Calculated properties

Compound, Case, Functional, Remark, Result
"Ti-N scission by HF at an oxidized Ti nitride surface (aqueous, cluster model Ti(OH)3-NH2)", "pathway with the entering group first bound to the metal, at 1 M etchant with 3 more explicit waters", ωB97M-V/SMD//B3LYP-D4, this method missed its lab check; includes the metal's uptake of water; the metal may hold too few waters, "electronic energy of the entrance-channel complex relative to the separated-reactant asymptote -72.0 kJ mol⁻¹; electronic energy of the Ti–F bond-forming first transition state with respect to the separated reactants -54.5 kJ mol⁻¹; ΔE_el of the intermediate vs. separated reactants (scissile bond intact, new non-aqua ligand on the metal) -110.5 kJ mol⁻¹; electronic energy of the titanium–nitrogen bond cleavage transition state (TS2) referenced to the infinitely separated reactants -64.2 kJ mol⁻¹; E_el(product complex) − E_el(separated reactants) -107.0 kJ mol⁻¹"
the aqueous oxidation of the Si-H bond of Si(OSiH3)3-H (a cluster model of silicon's native oxide) by H2O2 with HCl, "3 further explicit waters, etchant at 1 mol/L, its parts already together, multistep oxidation", ωB97M-V/SMD//B3LYP-D4, this method missed its lab check, "electronic energy of the entrance-channel complex relative to the separated-reactant asymptote -25.2 kJ mol⁻¹; electronic energy of TS1 (Si–O bond formation and H transfer) relative to the separated reactants 26.5 kJ mol⁻¹; electronic energy of the intermediate adduct with respect to the isolated reactants 24.6 kJ mol⁻¹; electronic energy of the second transition state relative to the separated reactants (H-O forms, Si-H breaks and O-O breaks) 65.5 kJ/mol; E_el(product complex) − E_el(separated reactants) -503.5 kJ mol⁻¹"
"NbO(OH)2–ONbO(OH)2 + H2O (aqueous Nb–O cleavage, Nb2O5 cluster model)", "hydrolysis in pure water, 3 additional explicit water molecules", ωB97M-V/SMD//B3LYP-D4, "this method missed its lab check; includes the metal's uptake of water; the metal may hold too few waters; forms with a further bridge, which can be much lower, were left out", electronic energy of the entrance-channel complex relative to the separated-reactant asymptote -88.7 kJ mol⁻¹; ΔE‡ for Nb–O cleavage relative to separated reactants -21.8 kJ mol⁻¹; E_el(product complex) − E_el(separated reactants) -33.1 kJ mol⁻¹
wet-etch step in which aqueous OH⁻ cleaves Si(OH)3-H at the Si-H bond, "3 additional explicit water molecules, 1 M etchant, associative mechanism", ωB97M-V/SMD//B3LYP-D4, this method missed its lab check, "electronic energy of the entrance-channel complex relative to the separated-reactant asymptote -87.7 kJ mol⁻¹; electronic energy of the Si–O bond-forming first transition state with respect to the separated reactants -35.2 kJ mol⁻¹; ΔE_el (separated reactants → INT1 adduct) -73.1 kJ mol⁻¹; electronic energy of the silicon–hydrogen bond cleavage transition state (TS2) referenced to the infinitely separated reactants -25.4 kJ mol⁻¹; ΔE_el(separated reactants → IM2, bond broken and new group on the central atom) -56.9 kJ mol⁻¹; third-step (H transfer) transition-state electronic energy relative to the reactants at infinite separation -47.1 kJ mol⁻¹"
"aqueous Ti(OH)3-OTi(OH)3 + H2O2 reaction (Ti–O cleaved, etchant O–O bond preserved, TiO2 cluster model)", "pathway with the entering group first bound to the metal, at 1 M etchant with 3 more explicit waters", ωB97M-V/SMD//B3LYP-D4, "this method missed its lab check; includes the metal's uptake of water; the metal may hold too few waters; forms with a further bridge, which can be much lower, were left out", "electronic energy of the entrance-channel complex relative to the separated-reactant asymptote -59.5 kJ mol⁻¹; electronic energy of the Ti–O bond-forming first transition state with respect to the separated reactants -53.9 kJ mol⁻¹; electronic energy of intermediate I1 (bond retained, non-aqua ligand newly attached to the metal) measured from the separated-reactant limit -65.1 kJ mol⁻¹; ΔE_elec of transition state TS2 (2-fold H transfer) vs. separated reactants -0.2 kJ mol⁻¹; electronic energy change from separated reactants to the second intermediate, in which the metal has gained a ligand other than water and the bond is still intact -75.9 kJ mol⁻¹; electronic energy of the third transition state relative to the separated reactants (Ti-O forms and H transfer) -61.9 kJ/mol"
"In(OH)2(H2O)–AsH2 + H2O (aqueous In–As cleavage, InAs cluster model)", "hydrolysis in pure water, 3 additional explicit water molecules", ωB97M-V/SMD//B3LYP-D4, this method missed its lab check; includes the metal's uptake of water; the metal may hold too few waters, electronic energy of the entrance-channel complex relative to the separated-reactant asymptote -71.2 kJ mol⁻¹; electronic energy of the first transition state relative to the separated reactants (H transfer) 51.3 kJ/mol; electronic energy of the intermediate relative to the separated reactants (with the bond whole and no new group other than water on the metal) -10.3 kJ/mol; electronic energy of the indium–arsenic bond cleavage transition state (TS2) referenced to the infinitely separated reactants 6.7 kJ mol⁻¹; E_el(product complex) − E_el(separated reactants) 6.0 kJ mol⁻¹
the aqueous cleavage of the Si-N bond of Si(OH)3-NH2 (a cluster model of silicon nitride) by water, "no further explicit waters, etchant at 1 mol/L, associative path", ωB97M-V/SMD//B3LYP-D4, this method missed its lab check, electronic energy of the entrance-channel complex relative to the separated-reactant asymptote -17.8 kJ mol⁻¹; electronic energy of TS1 (Si–O bond formation and H transfer) relative to the separated reactants 59.2 kJ mol⁻¹; electronic energy of the intermediate adduct with respect to the isolated reactants -62.6 kJ mol⁻¹; electronic energy of the silicon–nitrogen bond cleavage transition state (TS2) referenced to the infinitely separated reactants -36.9 kJ mol⁻¹; E_el(product complex) − E_el(separated reactants) -69.0 kJ mol⁻¹
reaction of the HF2⁻ ion with Ge(SiH3)3-H (a cluster model of SiGe) in water that breaks the Ge-H bond, "3 more waters included explicitly, 1 mol dm⁻³ etchant, proceeds directly with no adduct", ωB97M-V/SMD//B3LYP-D4, this method missed its lab check, "electronic energy of the entrance-channel complex relative to the separated-reactant asymptote -21.7 kJ mol⁻¹; electronic energy of the transition state relative to the separated reactants (Ge-F forms, Ge-H breaks and H transfer) 85.0 kJ/mol; E_el(product complex) − E_el(separated reactants) -15.0 kJ mol⁻¹"
HF2⁻-induced Si-Si cleavage of Si(OSiH3)3-SiH3 in water (a cluster model of the Si side of the Si/native oxide interface), "3 additional explicit water molecules, 1 M etchant, associative mechanism", ωB97M-V/SMD//B3LYP-D4, this method missed its lab check, "electronic energy of the entrance-channel complex relative to the separated-reactant asymptote -26.0 kJ mol⁻¹; electronic energy of the Si–F bond-forming first transition state with respect to the separated reactants -26.6 kJ mol⁻¹; ΔE_el (separated reactants → INT1 adduct) -38.1 kJ mol⁻¹; electronic energy change from the separated reactants to the second transition state, in which the Si–Si bond is cleaved -2.3 kJ mol⁻¹; ΔE_el(separated reactants → IM2, bond broken and new group on the central atom) -15.2 kJ mol⁻¹; E(TS3) − E(separated reactants) for the step with 2 H transfers -5.4 kJ mol⁻¹"
reaction in which H2O2 in water oxidizes the silicon–germanium bond of the SiGe model cluster SiH(SiH3)2-GeH3, "3 extra explicit H2O, [etchant] = 1 M, multistep oxidation pathway", ωB97M-V/SMD//B3LYP-D4, this method missed its lab check, "electronic energy of the entrance-channel complex relative to the separated-reactant asymptote -23.4 kJ mol⁻¹; E_el(TS1) − E_el(separated reactants) for Si–O bond formation with 2 H transfers 56.5 kJ mol⁻¹; electronic energy of the intermediate adduct with respect to the isolated reactants 54.5 kJ mol⁻¹; electronic energy of the second transition state relative to the separated reactants (Ge-O forms, Si-Ge breaks, O-O breaks and 2 H transfers) 85.0 kJ/mol; E_el(product complex) − E_el(separated reactants) -439.0 kJ mol⁻¹"
"aqueous cleavage of the Si-O bond of Si-OH at a corner of the cube Si8O12, whose other corners bear H (a cluster model of SiO2) by HF with H3O⁺", "extra explicit H2O: 3, etchant: 1 mol/L, preassociated, mechanism: associative", ωB97M-V/SMD//B3LYP-D4, this method missed its lab check, "electronic energy of the entrance-channel complex relative to the separated-reactant asymptote -37.2 kJ mol⁻¹; E_el(TS1) − E_el(separated reactants) for Si–F bond formation with 2 H transfers -0.2 kJ mol⁻¹; ΔE_el (separated reactants → INT1 adduct) -45.4 kJ mol⁻¹; electronic energy of TS2 (H transfer) relative to the separated reactants -49.2 kJ mol⁻¹; ΔE_elec of INT2 (adduct) vs. separated reactants -63.7 kJ mol⁻¹; TS3 electronic energy (Si-O bond breaks, vs. free reactants) -16.3 kJ mol⁻¹"
aqueous cleavage of the Si-O bond of Si(OH)3-OCH3 (a cluster model of deposited SiO2) by acid hydrolysis with H3O⁺, "3 additional explicit water molecules, 1 M etchant, associative mechanism", ωB97M-V/SMD//B3LYP-D4, "this method missed its lab check; probably too high, as the hydronium must stay beside the bond", electronic energy of the entrance-channel complex relative to the separated-reactant asymptote -43.5 kJ mol⁻¹; electronic energy of TS1 (Si–O bond formation and H transfer) relative to the separated reactants -3.0 kJ mol⁻¹; electronic energy of the intermediate adduct with respect to the isolated reactants -12.0 kJ mol⁻¹; electronic energy of TS2 (Si-O bond cleavage and H transfer) relative to the separated reactants -3.3 kJ mol⁻¹; E_el(product complex) − E_el(separated reactants) -45.0 kJ mol⁻¹
aqueous cleavage of the Si-O bond of Si(OSi(OH)3)2(OH)-OSi(OH)3 (a cluster model of SiO2) by HF with H3O⁺, "extra explicit H2O: 3, etchant: 1 mol/L, preassociated, mechanism: associative", ωB97M-V/SMD//B3LYP-D4, this method missed its lab check, electronic energy of the entrance-channel complex relative to the separated-reactant asymptote -57.1 kJ mol⁻¹; electronic energy of TS1 (Si–F bond formation and H transfer) relative to the separated reactants -21.7 kJ mol⁻¹; electronic energy of the intermediate adduct with respect to the isolated reactants -36.1 kJ mol⁻¹; electronic energy of TS2 (Si-O bond cleavage and H transfer) relative to the separated reactants -27.0 kJ mol⁻¹; E_el(product complex) − E_el(separated reactants) -64.9 kJ mol⁻¹
rupture of the Si–N linkage upon H2F3⁻ attack on Si(NH2)3–NH2 (a molecular model of silicon nitride) in aqueous media, "3 additional explicit water molecules, 1 M etchant, associative mechanism", ωB97M-V/SMD//B3LYP-D4, this method missed its lab check, electronic energy of the entrance-channel complex relative to the separated-reactant asymptote -75.5 kJ mol⁻¹; electronic energy of the Si–F bond-forming first transition state with respect to the separated reactants -56.9 kJ mol⁻¹; electronic energy of the intermediate adduct with respect to the isolated reactants -123.9 kJ mol⁻¹; electronic energy of TS2 (Si-N bond cleavage and H transfer) relative to the separated reactants -86.6 kJ mol⁻¹; E_el(product complex) − E_el(separated reactants) -180.0 kJ mol⁻¹
the aqueous cleavage of the Si-O bond of SiF3-OAs(OH)2 (a cluster model of arsenic-doped oxide) by HF with H3O⁺, "3 further explicit waters, etchant at 1 mol/L, its parts already together, associative path", ωB97M-V/SMD//B3LYP-D4, this method missed its lab check, "electronic energy of the entrance-channel complex relative to the separated-reactant asymptote -43.9 kJ mol⁻¹; electronic energy of TS1 (Si–F bond formation and H transfer) relative to the separated reactants -38.6 kJ mol⁻¹; ΔE_el (separated reactants → INT1 adduct) -77.3 kJ mol⁻¹; ΔE_elec of transition state TS2 (2-fold H transfer) vs. separated reactants -46.9 kJ mol⁻¹; ΔE_elec of INT2 (adduct) vs. separated reactants -62.8 kJ mol⁻¹; relative electronic energy of TS3 (Si–O bond forming, separated reactants = 0) -56.0 kJ mol⁻¹"
the aqueous cleavage of the Si-N bond of Si(NHSiH3)2(OH)-NHSiH3 (a cluster model of silicon nitride) by HF2⁻, "3 further explicit waters, etchant at 1 mol/L, associative path", ωB97M-V/SMD//B3LYP-D4, this method missed its lab check, "electronic energy of the entrance-channel complex relative to the separated-reactant asymptote -44.3 kJ mol⁻¹; electronic energy of the Si–F bond-forming first transition state with respect to the separated reactants -19.6 kJ mol⁻¹; ΔE_el (separated reactants → INT1 adduct) -44.1 kJ mol⁻¹; ΔE_elec of transition state TS2 (2-fold H transfer) vs. separated reactants -18.1 kJ mol⁻¹; ΔE_elec of INT2 (adduct) vs. separated reactants -79.8 kJ mol⁻¹; TS3 electronic energy (Si-N bond breaks, vs. free reactants) -64.6 kJ mol⁻¹"